Q: What does HSE06 on r2SCAN geometries give for a Ga atom (neighbours O at 1.90, 1.91 and 2.01 Å; nearest metal Ga at 2.71 Å; 3.34 Å from the defect) with the most spin in its sphere at an O vacancy (charge +1; the missing O was bonded to 2 Ga and 1 Zn; nearest metals Ga at 1.1 Å, Zn at 2.1 Å, Ga at 2.8 Å, Ga at 3.0 Å and Ga at 3.2 Å) in InGaZnO₄ in the amorphous state (remark: not checked against measurements; a learned potential made the glass; this method's Ga and In couplings were 30 to 70% too small in two measured radicals; the isotropic part lacks core polarization; this form is never the stable one in HSE06)?
A: The ⁶⁹Ga Fermi-contact hyperfine constant is 4657 MHz, the principal hyperfine parameter A_ii(⁶⁹Ga), smallest by absolute value is 4577 MHz, the ⁶⁹Ga hyperfine coupling A_yy (intermediate-magnitude principal value) is 4580 MHz and the principal value of A(⁶⁹Ga) with the largest magnitude is 4814 MHz.